AlCr₃ in Pm3̄n; BEEF-vdW; cell volume per atom: 12.1 Å^3/atom